According to r2SCAN meta-GGA, Ga5AlAs4Sb2 (P1, no. 1) has a lattice parameter along the a axis of 4.124 angstrom, a cell parameter along the b axis of 7.142 angstrom and a c of 10.89 angstrom.